Computed values

r2SCAN predicts that La2PtAu2 (C2/m) has a second-order elastic constant C46 of -2.6 GPa.
r²SCAN+rVV10 predicts that CsAgMgS2 (Cmme) has a second-order elastic constant C44 of 13.0 GPa, a second-order elastic constant C55 of 11.0 GPa and a second-order elastic constant C66 of 10.2 GPa.
r²SCAN+rVV10 predicts that C8H16O5Sn (C2/c) has a second-order elastic constant C44 of 15.3 GPa, a second-order elastic constant C55 of 17.8 GPa, a second-order elastic constant C66 of 3.9 GPa, a second-order elastic constant C15 of -0.2 GPa, a second-order elastic constant C25 of -9.4 GPa and a second-order elastic constant C35 of -21.2 GPa.
r2SCAN predicts that Y8CoAu2 (C2/m) has a second-order elastic constant C11 of 88.4 GPa, a second-order elastic constant C12 of 34.0 GPa, a second-order elastic constant C13 of 43.5 GPa, a second-order elastic constant C22 of 96.0 GPa, a second-order elastic constant C23 of 38.0 GPa and a second-order elastic constant C33 of 89.2 GPa.
r2SCAN gives TaV5Mn6 (Cmmm) a second-order elastic constant C44 of 77.1 GPa, a second-order elastic constant C55 of 79.2 GPa and a second-order elastic constant C66 of 68.9 GPa.
r2SCAN gives CoRh5Ga6 (Immm) a second-order elastic constant C44 of 84.7 GPa, a second-order elastic constant C55 of 50.9 GPa and a second-order elastic constant C66 of 87.6 GPa.
r2SCAN gives Ba2In2Ge (C2/m) a second-order elastic constant C46 of -0.1 GPa.
r2SCAN gives α-Sm2S3 (Pnma) a second-order elastic constant C44 of 40.5 GPa, a second-order elastic constant C55 of 43.3 GPa and a second-order elastic constant C66 of 46.7 GPa.
r²SCAN+rVV10 predicts that C2H4LiNaO5 (P-1) has a second-order elastic constant C24 of -4.9 GPa, a second-order elastic constant C25 of 3.3 GPa, a second-order elastic constant C26 of -4.7 GPa, a second-order elastic constant C34 of -7.7 GPa, a second-order elastic constant C35 of 3.3 GPa and a second-order elastic constant C36 of -1.6 GPa.
r2SCAN gives Zr6PdAl2 (P-62m) a second-order elastic constant C11 of 188 GPa, a second-order elastic constant C12 of 82.8 GPa, a second-order elastic constant C13 of 69.9 GPa, a second-order elastic constant C33 of 175 GPa and a second-order elastic constant C44 of 56.8 GPa.
r²SCAN+U gives MgFe4(PO4)4 (P-1) a second-order elastic constant C11 of 133 GPa, a second-order elastic constant C12 of 35.0 GPa, a second-order elastic constant C13 of 61.8 GPa, a second-order elastic constant C22 of 49.5 GPa, a second-order elastic constant C23 of 22.4 GPa and a second-order elastic constant C33 of 91.2 GPa.
r²SCAN+rVV10 predicts that Ba2PtBi2 (C2/m) has a second-order elastic constant C11 of 60.1 GPa, a second-order elastic constant C12 of 35.2 GPa, a second-order elastic constant C13 of 16.9 GPa, a second-order elastic constant C22 of 70.6 GPa, a second-order elastic constant C23 of 34.9 GPa and a second-order elastic constant C33 of 64.1 GPa.
r2SCAN gives CaCd2As2 (P-3m1) a second-order elastic constant C11 of 110 GPa, a second-order elastic constant C12 of 38.1 GPa, a second-order elastic constant C13 of 29.5 GPa, a second-order elastic constant C33 of 89.4 GPa, a second-order elastic constant C44 of 29.1 GPa and a second-order elastic constant C14 of 0.1 GPa.
r2SCAN predicts that Ni3Ir7 (C2/m) has a second-order elastic constant C11 of 538 GPa, a second-order elastic constant C12 of 237 GPa, a second-order elastic constant C13 of 170 GPa, a second-order elastic constant C22 of 472 GPa, a second-order elastic constant C23 of 232 GPa and a second-order elastic constant C33 of 524 GPa.
r²SCAN+U predicts that Na2Ni(SeO4)2·2H2O (P-1) has a second-order elastic constant C24 of 4.4 GPa, a second-order elastic constant C25 of 1.5 GPa, a second-order elastic constant C26 of 7.6 GPa, a second-order elastic constant C34 of 10.1 GPa, a second-order elastic constant C35 of -2.2 GPa and a second-order elastic constant C36 of -1.9 GPa.
r2SCAN gives Mo2Ru6B (Fm-3m) a second-order elastic constant C11 of 497 GPa, a second-order elastic constant C12 of 208 GPa and a second-order elastic constant C44 of 175 GPa.
r2SCAN gives Ag2CoV2S6 (C2/m) a second-order elastic constant C46 of -8.8 GPa.
r2SCAN gives Ca2TiPt4Ge3 (P-4m2) a second-order elastic constant C11 of 166 GPa, a second-order elastic constant C12 of 86.1 GPa, a second-order elastic constant C13 of 118 GPa, a second-order elastic constant C33 of 210 GPa, a second-order elastic constant C44 of 46.5 GPa and a second-order elastic constant C66 of 35.5 GPa.
r2SCAN gives Sc2ZnAl3 (P6_3/mmc) a second-order elastic constant C11 of 190 GPa, a second-order elastic constant C12 of 41.5 GPa, a second-order elastic constant C13 of 51.3 GPa, a second-order elastic constant C33 of 166 GPa and a second-order elastic constant C44 of 67.4 GPa.
r2SCAN gives Ca2PtZn3 (P6_3/mmc) a second-order elastic constant C11 of 105 GPa, a second-order elastic constant C12 of 47.2 GPa, a second-order elastic constant C13 of 55.1 GPa, a second-order elastic constant C33 of 141 GPa and a second-order elastic constant C44 of 41.7 GPa.
r2SCAN predicts that Hf3Ti2Al4 (C2/m) has a second-order elastic constant C11 of 175 GPa, a second-order elastic constant C12 of 96.9 GPa, a second-order elastic constant C13 of 64.1 GPa, a second-order elastic constant C22 of 203 GPa, a second-order elastic constant C23 of 67.7 GPa and a second-order elastic constant C33 of 228 GPa.
r²SCAN+rVV10 gives NiP2S6 (C2) a second-order elastic constant C11 of 105 GPa, a second-order elastic constant C12 of 26.8 GPa, a second-order elastic constant C13 of 4.5 GPa, a second-order elastic constant C22 of 105 GPa, a second-order elastic constant C23 of 5.0 GPa and a second-order elastic constant C33 of 35.1 GPa.
r2SCAN predicts that ZrIn2 (I4_1/amd) has a second-order elastic constant C11 of 150 GPa, a second-order elastic constant C12 of 66.9 GPa, a second-order elastic constant C13 of 58.0 GPa, a second-order elastic constant C33 of 151 GPa, a second-order elastic constant C44 of 51.4 GPa and a second-order elastic constant C66 of 62.1 GPa.
r2SCAN gives Mg8Ga2Ge (C2/m) a second-order elastic constant C11 of 61.6 GPa, a second-order elastic constant C12 of 23.9 GPa, a second-order elastic constant C13 of 40.7 GPa, a second-order elastic constant C22 of 103 GPa, a second-order elastic constant C23 of 33.6 GPa and a second-order elastic constant C33 of 63.0 GPa.
r2SCAN gives NaBaB5O9 (P2_1/c) a second-order elastic constant C11 of 177 GPa, a second-order elastic constant C12 of 22.9 GPa, a second-order elastic constant C13 of 13.5 GPa, a second-order elastic constant C22 of 46.4 GPa, a second-order elastic constant C23 of 17.9 GPa and a second-order elastic constant C33 of 45.3 GPa.
r2SCAN predicts that SrAlSi2 (P-3m1) has a second-order elastic constant C11 of 129 GPa, a second-order elastic constant C12 of 43.0 GPa, a second-order elastic constant C13 of 30.1 GPa, a second-order elastic constant C33 of 85.4 GPa, a second-order elastic constant C44 of 41.5 GPa and a second-order elastic constant C14 of 14.2 GPa.
r2SCAN gives Nb2FeRuAs2 (Pm) a second-order elastic constant C44 of 86.8 GPa, a second-order elastic constant C55 of 85.6 GPa, a second-order elastic constant C66 of 86.0 GPa, a second-order elastic constant C15 of -4.9 GPa, a second-order elastic constant C25 of 6.5 GPa and a second-order elastic constant C35 of 1.2 GPa.
r2SCAN predicts that Ba2Ni5Ge4 (C2/m) has a second-order elastic constant C11 of 145 GPa, a second-order elastic constant C12 of 6.9 GPa, a second-order elastic constant C13 of 53.6 GPa, a second-order elastic constant C22 of 136 GPa, a second-order elastic constant C23 of 61.9 GPa and a second-order elastic constant C33 of 102 GPa.
r2SCAN predicts that TlCr2V3S8 (Cm) has a second-order elastic constant C44 of 40.2 GPa, a second-order elastic constant C55 of 34.5 GPa, a second-order elastic constant C66 of 41.1 GPa, a second-order elastic constant C15 of 4.2 GPa, a second-order elastic constant C25 of 7.7 GPa and a second-order elastic constant C35 of 15.0 GPa.
r2SCAN gives MgAl2B28 (Cm) a second-order elastic constant C11 of 528 GPa, a second-order elastic constant C12 of 37.5 GPa, a second-order elastic constant C13 of 59.6 GPa, a second-order elastic constant C22 of 451 GPa, a second-order elastic constant C23 of 19.3 GPa and a second-order elastic constant C33 of 495 GPa.
r2SCAN predicts that Ca3ZnON2 (P4/mmm) has a second-order elastic constant C11 of 176 GPa, a second-order elastic constant C12 of 39.3 GPa, a second-order elastic constant C13 of 50.9 GPa, a second-order elastic constant C33 of 238 GPa, a second-order elastic constant C44 of 40.0 GPa and a second-order elastic constant C66 of 64.5 GPa.
r2SCAN gives Gd2TeO6 (P212121) a second-order elastic constant C11 of 231 GPa, a second-order elastic constant C12 of 101 GPa, a second-order elastic constant C13 of 106 GPa, a second-order elastic constant C22 of 217 GPa, a second-order elastic constant C23 of 85.2 GPa and a second-order elastic constant C33 of 207 GPa.